yttrium cobalt silicide (YCo9Si2) (space group I4_1/amd) by r2SCAN → formation energy -0.22 eV/atom
sodium lithium chromium fluoride (Na2LiCrF6) (space group P2_1/c) by r2SCAN+U shifted to the HSE06 gap → onset of direct absorption at 1 per μm 6.09 eV, theoretical onset above band gap 0.15 eV, onset of direct absorption at 10 per μm 8.59 eV, direct absorption at 589 nm 0.00 per μm, efficiency of an ideal solar cell 0.5 μm thick by direct absorption 0.0 %
rubidium ytterbium magnesium arsenide (Rb2YbMgAs2) (space group P-4m2) by r2SCAN+rVV10 → mean Bader charge (Rb) 0.71 e, mean Bader charge (Yb) 1.31 e, mean Bader charge (Mg) 1.51 e, mean Bader charge (As) -2.12 e
Sr3Pd7Au2 intermetallic (space group R-3m) by r2SCAN (remark: metallic, and in good metals electrons carry most of the heat) → bulk over shear modulus 2.73, longitudinal sound speed 3.93 km/s, transverse sound speed 1.95 km/s, mean sound speed 2.19 km/s, Debye temperature 240 K, minimum lattice thermal conductivity 0.59 W/(m K)
V2Fe3Pt4 intermetallic (space group C2/m) by r2SCAN → plasma frequency 3.48 eV, rms Fermi velocity 3.58 ×10⁵ m/s, resistivity times mean free path 15.7 ×10⁻¹⁶ Ω m², lowest plasma frequency 3.19 eV, highest plasma frequency 3.94 eV, resistivity times mean free path along best axis 12.0 ×10⁻¹⁶ Ω m²
potassium lithium osmium bromide (KLi2OsBr8) (space group P-1) by r2SCAN+rVV10 → nearest neighbours (Li–Br) 2.43 Å, nearest neighbours (Os–Br) 2.46 Å, nearest neighbours (K–Br) 3.23 Å
Cu2PdGe (space group Fmmm) by r2SCAN → permittivity at 633 nm (ε1) -9.4, permittivity at 633 nm (ε2) 14
Fe2RhPt3 intermetallic (space group Cmmm) by r2SCAN → shear modulus 89.9 GPa, Young's modulus 238 GPa, Poisson ratio 0.33, density 15.6 g/cm³, hydrostatic bulk modulus 228 GPa, universal anisotropy index 0.54
Sr3Ca2Rh2 (space group C2/m) by r2SCAN → mean Bader charge (Sr) 1.05 e, mean Bader charge (Ca) 1.04 e, mean Bader charge (Rh) -2.61 e
C14H14Br2NbO4 (space group C2/c) by r2SCAN+rVV10 shifted to the HSE06 gap → refractive index at 589 nm (along b) 1.93, refractive index at 589 nm (at 12° from a) 1.99, refractive index at 589 nm (at 30° from c) 2.10
CoTi2O5 (space group C2/c) by r2SCAN+U → distance to the next valence band of its spin 0.19 eV
Li7VN4 (space group P42/nmc) by r2SCAN shifted to the HSE06 gap → refractive index at 589 nm (across c) 2.30, refractive index at 589 nm (along c) 2.25
Pt4Sr2Si2As (space group I-4m2) by r2SCAN → states at the Fermi level 0.33 per eV per atom
actinium aluminum silicide (Ac2Al3Si) (space group Pmm2) by r2SCAN → electrons per atom (filled shells, Si 3p) 3.0, band centre from the Fermi level (filled shells, Si 3p) -2.86 eV
MnRbI2Cl (space group P4/mmm) by r2SCAN+U+rVV10 → electron mass (in the ab plane) 0.28 m_e, electron mass (along c) 0.40 m_e
magnesium titanium tantalum nitride (Mg3Ti2TaN6) (space group C2/m) by r2SCAN → resistivity times mean free path along worst axis 31.6 ×10⁻¹⁶ Ω m²
Na2S2O6·2H2O (space group Pnma) by r2SCAN → elastic constant (C11) 41.9 GPa, elastic constant (C12) 14.5 GPa, elastic constant (C13) 15.8 GPa, elastic constant (C22) 43.7 GPa, elastic constant (C23) 22.9 GPa, elastic constant (C33) 46.2 GPa
tantalum ditelluride (TaTe2) (space group R-3m) by r2SCAN+rVV10 → nearest neighbours (Ta–Te) 2.79 Å
La8CoNi2Rh intermetallic (space group P2/m) by r2SCAN → plasma frequency 2.24 eV, rms Fermi velocity 2.74 ×10⁵ m/s, resistivity times mean free path 29.6 ×10⁻¹⁶ Ω m², lowest plasma frequency 1.94 eV, highest plasma frequency 2.61 eV, resistivity times mean free path along best axis 22.7 ×10⁻¹⁶ Ω m²
cesium barium cerium oxide (Cs3Ba2CeO6) (space group C2/m) by r2SCAN → mean Bader charge (Cs) 0.80 e, mean Bader charge (Ba) 1.53 e, mean Bader charge (Ce) 2.27 e, mean Bader charge (O) -1.29 e
cesium sodium magnesium antimonide (CsNaMg2Sb2) (space group P4mm) by r2SCAN+rVV10 → distance to the next valence band 0.00 eV
TiPd4Au2 intermetallic (space group C2/m) by r2SCAN → interband ε2 (0.5 eV) 66, interband ε2 (0.75 eV) 48, interband ε2 (1 eV) 40, interband ε2 (1.25 eV) 35, interband ε2 (1.5 eV) 37, interband ε2 (2 eV) 44
BaMgAgZn2 intermetallic (space group Imm2) by r2SCAN → electrons per atom (filled shells, Ba 5p) 6.0, band centre from the Fermi level (filled shells, Ba 5p) -13.84 eV, electrons per atom (filled shells, Ag 4d) 9.9, band centre from the Fermi level (filled shells, Ag 4d) -5.19 eV, electrons per atom (filled shells, Zn 3d) 10, band centre from the Fermi level (filled shells, Zn 3d) -7.36 eV
V3SbO9 (space group Cc) by r2SCAN → volume 16.8 Å³/atom